Q: What does r²SCAN-D4//ωB97X-D3(BJ) give for the gas-phase ion-pair formation e⁻ + HfCp2F2 → HfCp2F⁺ + F⁻ + e⁻ (remark: not checked against measurements)?
A: The minimum energy thermochemically required for the reaction at 0 K is 8.88 eV.